Computed values

a-Ga-Zn-O (cation ratio Ga:Zn = 1:5), Zn atom (bonded to 4 O; 3.01 Å from the defect) at an O vacancy holding one H (charge +1; as H on metal; the missing O was bonded to 2 Ga and 1 Zn; nearest metals Ga at 1.9 Å, Ga at 2.0 Å, Zn at 2.6 Å, Zn at 3.0 Å and Zn at 3.4 Å) | HSE06 on r2SCAN geometries (remark: such values missed their lab check; a learned potential made the glass; the sign means little, as η is near 1) | nuclear quadrupole coupling constant C_Q of ⁶⁷Zn: -9.6 MHz
amorphous Ga-Zn oxide (Ga:Zn = 1:1), Zn atom (bonded to 4 O; 3.61 Å from the defect) at interstitial H (charge -1; as a hydroxyl; nearest metals Zn at 2.3 Å, Zn at 2.5 Å, Zn at 2.6 Å, Zn at 2.6 Å and Ga at 2.8 Å) | LAK on r2SCAN geometries (remark: such values missed their lab check; a learned potential made the glass; metals trap two of the electrons) | nuclear quadrupole coupling constant C_Q of ⁶⁷Zn: 20.5 MHz
amorphous Ga-Zn oxide (Ga:Zn = 1:2), Zn atom (bonded to 5 O; 3.97 Å from the defect) at an O vacancy (charge 0; the missing O was bonded to 3 Ga; nearest metals Ga at 1.4 Å, Ga at 1.7 Å, Ga at 2.4 Å, Zn at 3.4 Å and Zn at 3.7 Å) | HSE06 on r2SCAN geometries (remark: such values missed their lab check; a learned potential made the glass; includes a lasting rearrangement of the glass) | nuclear quadrupole coupling constant C_Q of ⁶⁷Zn: 29.1 MHz
amorphous In-Ga-Zn oxide (In:Ga:Zn = 1:1:2), Zn atom (bonded to 4 O; 3.07 Å from the defect) at an O vacancy with one H 3.1 Å away (charge -1; as H on metal; the missing O was bonded to 2 Ga and 1 Zn; the metals nearest to the vacant site are In at 1.8 Å, Zn at 2.1 Å, Ga at 2.7 Å, In at 3.0 Å and Ga at 3.1 Å) | HSE06 on r2SCAN geometries (remark: such values missed their lab check; a learned potential made the glass; it may ionize in a larger cell; metals trap two of the electrons, and in HSE06 such forms are almost never as stable as charge +1) | nuclear quadrupole coupling constant C_Q of ⁶⁷Zn: -19.4 MHz
a-In-Zn-O (cation ratio In:Zn = 1:2), Zn atom (bonded to 5 O; to 4 O without the defect; 2.23 Å from the defect) at interstitial H (charge -1; as a hydroxyl; nearest metals Zn at 2.2 Å, Zn at 2.4 Å, Zn at 2.5 Å, In at 2.7 Å and In at 2.7 Å) | LAK on r2SCAN geometries (remark: such values missed their lab check; a learned potential made the glass; metals trap two of the electrons, and in HSE06 such forms are almost never as stable as charge +1; includes a lasting rearrangement of the glass) | nuclear quadrupole coupling constant C_Q of ⁶⁷Zn: 21.0 MHz
a-In-Zn-O (cation ratio In:Zn = 1:3), Zn atom (bonded to 4 O; 2.42 Å from the defect) at two interstitial H from a split H2 (charge 0; as one H on metal and a hydroxyl; the metals nearest to either H are Zn at 1.6 Å, Zn at 2.3 Å, Zn at 2.4 Å, Zn at 2.4 Å and Zn at 2.6 Å) | r2SCAN meta-GGA (remark: such values missed their lab check; a learned potential made the glass) | nuclear quadrupole coupling constant C_Q of ⁶⁷Zn: 8.0 MHz | asymmetry η<sub>Q</sub> of the quadrupole coupling tensor: 0.69
a-In-Zn-O (cation ratio In:Zn = 1:5), Zn atom (bonded to 4 O; 3.78 Å from the defect) at an O vacancy holding one H (charge -1; as H on metal; the missing O was bonded to 1 In and 3 Zn; nearest metals Zn at 1.6 Å, Zn at 1.9 Å, In at 2.1 Å, Zn at 2.5 Å and Zn at 3.1 Å) | r2SCAN meta-GGA (remark: such values missed their lab check; a learned potential made the glass; it may ionize in a larger cell; metals trap two of the electrons, and in HSE06 such forms are almost never as stable as charge +1) | nuclear quadrupole coupling constant C_Q of ⁶⁷Zn: 16.4 MHz | asymmetry η<sub>Q</sub> of the quadrupole coupling tensor: 0.77
a-InGaZnO (In:Ga:Zn = 2:1:3), Zn atom (bonded to 4 O at 1.89 to 2.16 Å), defect-free, melt-quenched sample 6 | r2SCAN meta-GGA (remark: such values missed their lab check; a learned potential made the glass) | nuclear quadrupole coupling constant C_Q of ⁶⁷Zn: 27.7 MHz | asymmetry η<sub>Q</sub> of the quadrupole coupling tensor: 0.79
a-InGaZnO (In:Ga:Zn = 1:3:6), Zn atom (neighbours O at 1.96, 1.98, 2.07 and 2.24 Å; H at 1.68 Å; nearest metal Zn at 2.74 Å; 1.68 Å from the defect) at two interstitial H from a split H2 (charge 0; as one H on metal and a hydroxyl; the metals nearest to either H are Zn at 1.7 Å, Zn at 1.8 Å, Ga at 2.3 Å, Zn at 2.5 Å and In at 2.7 Å) | HSE06 on r2SCAN geometries (remark: such values missed their lab check; a learned potential made the glass) | nuclear quadrupole coupling constant C_Q of ⁶⁷Zn: 12.4 MHz | asymmetry η<sub>Q</sub> of the quadrupole coupling tensor: 0.82
a-InGaZnO (In:Ga:Zn = 2:1:2), Zn atom (bonded to 4 O; 3.71 Å from the defect) at an O vacancy (charge +2; the missing O was bonded to 2 In, 1 Ga and 1 Zn; nearest metals Ga at 2.1 Å, Zn at 2.4 Å, In at 2.4 Å, In at 2.7 Å and Ga at 3.0 Å) | HSE06 on r2SCAN geometries (remark: such values missed their lab check; a learned potential made the glass; includes a lasting rearrangement of the glass) | nuclear quadrupole coupling constant C_Q of ⁶⁷Zn: 31.3 MHz
a-In-Zn-O (cation ratio In:Zn = 1:1), Zn atom (bonded to 4 O; 2.62 Å from the defect) at interstitial H (charge +1; as a hydroxyl; nearest metals Zn at 2.5 Å, Zn at 2.6 Å, Zn at 2.6 Å, In at 2.6 Å and In at 2.8 Å) | LAK on r2SCAN geometries (remark: such values missed their lab check; a learned potential made the glass) | nuclear quadrupole coupling constant C_Q of ⁶⁷Zn: 25.5 MHz
amorphous In-Ga-Zn oxide (In:Ga:Zn = 1:1:4), Zn atom (neighbours O at 2.00, 2.02 and 2.03 Å; H at 1.64 Å; nearest metal Zn at 2.86 Å; 1.64 Å from the defect) at interstitial H (charge -1; as H on metal; nearest metals Zn at 1.6 Å, Zn at 1.8 Å, Zn at 2.7 Å, Zn at 3.0 Å and Ga at 3.1 Å) | r2SCAN meta-GGA (remark: such values missed their lab check; a learned potential made the glass; usually not the lowest form at this charge) | nuclear quadrupole coupling constant C_Q of ⁶⁷Zn: -18.2 MHz | asymmetry η<sub>Q</sub> of the quadrupole coupling tensor: 0.33